β-Si3N4 (space group P63/m), Y on Si's site, charge -1, no free-carrier scattering, 1e20 defects/cm³; PBEsol (partly with r²SCAN force constants) + T-matrix and Boltzmann transport (remark: the same calculation in r2SCAN missed its lab check on dopants that give free carriers; the defect's scattering is probably a little low; this method makes the pure crystal's conductivity far too high); mean phonon-defect scattering rate (2 THz): 15 ns⁻¹; mean phonon-defect scattering rate (3 THz): 320 ns⁻¹; mean phonon-defect scattering rate (4 THz): 440 ns⁻¹; mean phonon-defect scattering rate (6 THz): 210 ns⁻¹; mean phonon-defect scattering rate (8 THz): 190 ns⁻¹; mean phonon-defect scattering rate (12 THz): 140 ns⁻¹
missing O atom at the (010) 180° domain wall of ferroelectric orthorhombic HfO2 (space group Pca2₁), same tetragonal distortion in both domains, no polar-layer offset, q = 0, defect at nonpolar parent coordinates (0.25, 0.75, 0.25), 3-coordinate O site, 53 Å² of DW per defect, DW motion without O leaving its cation tetrahedron; r²SCAN on r²SCAN+rVV10 geometries (remark: not checked against measurements); barrier for the wall to step through the defect (easier direction): 0.131 eV; barrier for the wall to step through the defect (harder direction): 0.131 eV; highest overall climb for the wall to pass the defect (easier direction): 0.352 eV; highest overall climb for the wall to pass the defect (harder direction): 0.352 eV; barrier for the same area of wall without the defect: 0.282 eV
amorphous In-Ga-Zn oxide (In:Ga:Zn = 3:1:2), O atom (bonded to 2 In, 1 Ga and 1 Zn; 3.09 Å from the defect) at interstitial H (charge -1; as H on metal; nearest metals In at 1.7 Å, Zn at 2.4 Å, Zn at 2.4 Å, Zn at 2.5 Å and In at 2.8 Å); LAK on r²SCAN geometries (remark: such values missed their lab check; a learned potential made the glass; usually not the lowest form at this charge); quadrupole coupling C_Q of ¹⁷O: -2.33 MHz
aqueous-phase Ge–H bond cleavage by H2O in a GeH(GeH3)2–H cluster representing germanium, adduct-free direct route in pure H₂O, 6 explicit waters in addition to the reactants; ωB97M-V/SMD//B3LYP-D4 (remark: this method missed its lab check); electronic energy of the reactant complex relative to the separated reactants: -32.2 kJ/mol; electronic energy of the transition state relative to the separated reactants (Ge-O forms, Ge-H breaks and H transfer): 149.4 kJ/mol; electronic energy of the product complex relative to the separated reactants: -3.3 kJ/mol
low quartz (silica), germanium–aluminum complex (Ge_Si–Al_Si), charge 0, spin 1/2, about C1 symmetry, nucleus: O with 1 Si at 1.60 Å and 1 Al at 1.71 Å, 2.63 Å from the atom with the most spin; PBEsol on HSE06 geometries (remark: HSE06, which gave the structure, may spread the hole too far); isotropic ¹⁷O hyperfine coupling a: -10.3 MHz; axial ¹⁷O hyperfine coupling b (A∥ = a + 2b): -29.0 MHz; net spin on the atom (in its Voronoi cell): 0.188 electrons
bare Ru(0001), reaction HBpin → C6H12BO2* + H* (by C-H scission; HBpin = pinacolborane), 1.01 nm² cell; rev-vdW-DF2//r²SCAN+rVV10 (remark: not checked against measurements; other bonds change too); reaction energy (from the separated reactants to the adsorbed products, with the surface annealed): -1.92 eV
Al(CH2CHCH2)I2 adsorbed on the Al/Ir-terminated IrAl(110) surface; rev-vdW-DF2; zero-point energy change on adsorption: 0.02 eV; net Bader charge on the adsorbate: 0.38 e; work function change on adsorption (one adsorbate per 1.02 nm²): -0.80 eV; highest harmonic wavenumber of the adsorbate: 3039 cm-1
a-InGaZnO (In:Ga:Zn = 1:1:2), O atom (bonded to 2 In and 2 Zn at 2.02 to 2.21 Å), defect-free quenched configuration #6; r2SCAN meta-GGA (remark: such values missed their lab check; a learned potential made the glass); quadrupole coupling C_Q of ¹⁷O: -3.50 MHz; field-gradient asymmetry η: 0.60
Cl-terminated Si0.5Ge0.5(100)-(2×1) (one Cl per dimer atom) after adsorption of 19.6 O atoms/nm², removal of one surface atom as GeCl(g), simulation cell with a 1.23 nm² cross-section parallel to the surface; HSE06//r²SCAN+rVV10 (remark: not checked against measurements; a rebuilt layer, which a real surface needn't reach; an upper bound; its electronic state is in doubt; one random arrangement of the alloy); removal energy (at the easiest site found, with any ligands taken from the surface): 5.21 eV
amorphous In-Ga oxide (In:Ga = 1:5), O atom (neighbours Ga at 1.85 Å (which has 4 O), Ga at 1.85 Å (4 O), In at 2.13 Å (4 O); 2.86 Å from the defect) at an O vacancy (charge +1; the missing O was bonded to 1 In and 2 Ga; nearest metals Ga at 1.8 Å, In at 2.0 Å, Ga at 2.5 Å, Ga at 3.4 Å and Ga at 3.5 Å); LAK on r²SCAN geometries (remark: a learned potential made the glass); net s spin on the atom (in its PAW sphere): 0.009 electrons; net p spin on the atom (in its PAW sphere): 0.059 electrons
MoO2Cl2 on the (110) surface of molybdenum precovered with 5.3 hydrogen atoms per nm², 1.12 nm² of surface per periodic cell; RPBE//rev-vdW-DF2 (remark: the same calculation in rev-vdW-DF2 missed its lab check on clean surfaces; it may split as it lands); adsorption energy (negative if bound): -2.83 eV; change in adsorption energy from the clean surface (positive if weaker): 0.05 eV
Si(110) at 1 ML H coverage (one H on every top-layer Si), reaction Si-H* + SiMe3(NMe2) → Si-NMe2* + SiHMe3 (SiMe3(NMe2) = (dimethylamino)trimethylsilane), cell footprint 1.25 nm²; r²SCAN+rVV10 (remark: this method missed its lab check on barriers); activation barrier (from the adsorbed state): 2.27 eV; transition-state energy (relative to the separated reactants): 1.85 eV
bare rutile SnO2(110), ligand transfer O* + CCl4 → O-CCl3* + Cl*, which hands Cl to a top Sn atom (originally bonded to 5 O), 1.29 nm² cell; HSE06-D3(BJ)//r²SCAN+rVV10 (remark: not checked against measurements; sensitive to the slab's thickness; the saddle covers only part of the step; the saddle may be that of another motion); activation barrier (from the adsorbed state): 0.65 eV; transition-state energy (relative to the separated reactants): -0.28 eV; overall barrier (largest rise from any state to a later one): 0.65 eV
wurtzite AlN with 25% Sr and 25% Zr on the cation sublattice, σ = 0, single SQS configuration, Al24Sr12Zr12N48; HSE06 hybrid DFT (remark: this method missed its lab check); computed band gap (counting any defect levels): 2.41 eV
low-density amorphous InGaZnO4 (5.53 g/cm³), Ga atom (bonded to 4 O; 3.04 Å from the defect) at an O vacancy holding one H (charge -1; as H on metal; the missing O was bonded to 3 In and 1 Ga; nearest metals Zn at 1.4 Å, In at 1.8 Å, In at 2.3 Å, Ga at 3.0 Å and Ga at 3.5 Å); r2SCAN meta-GGA (remark: such values missed their lab check; a learned potential made the glass; metals trap two of the electrons, and in HSE06 such forms are almost never as stable as charge +1; includes a lasting rearrangement of the glass); quadrupole coupling C_Q of ⁷¹Ga: -7.1 MHz; field-gradient asymmetry η: 0.52
tetragonal lead titanate, chromium interstitial, chemical potentials referenced to the elemental phases; HSE06 hybrid DFT (remark: a lower state may be missing; a hybrid suits this metal reservoir poorly; not checked against measurements); formation energy with Fermi level in mid gap: -0.50 eV; most stable charge with Fermi level in mid gap: 2 e; formation energy with Fermi level at valence band top (charge +3): -4.48 eV; formation energy with Fermi level at valence band top (charge +2): -3.65 eV; formation energy with Fermi level at valence band top (charge +1): -0.84 eV; formation energy with Fermi level at valence band top (charge 0): 2.07 eV